DFT results

Formula & Case & Functional & Remark & Soft-mode frequency along a [cm-1] & Soft-mode frequency along b [cm-1] & Soft-mode frequency along c [cm-1] & Soft-mode share of the ionic permittivity along a & Soft-mode share of the ionic permittivity along b & Soft-mode share of the ionic permittivity along c \\
\hline
Sr$_{2}$TiO$_{4}$ in the Ruddlesden-Popper structure & sp. gr. I4/mmm, zero external stress, indexed on the ideal Ruddlesden-Popper cell, b ≥ a & r2SCAN+rVV10 & this method missed its lab check & 145 & 145 & 221 & 0.76 & 0.76 & 0.30 \\
perovskite SrTiO3 with 4 Ba for Sr in 8 formula units & one quasi-random cell, (001) film at +3% biaxial strain, space group Ama2, pseudocubic axes a ≤ b & DFT (PBEsol) & the same calculation in r2SCAN+rVV10 missed its lab check; for one orientation of the dopants; the cell is polar, so this may be a frozen ferroelectric's response; r2SCAN+rVV10 missed a lab check of how strain shifts anatase's soft mode; omits the quantum motion that keeps real SrTiO3 non-polar & 130 & 130 & 142 & 0.22 & 0.22 & 0.26 \\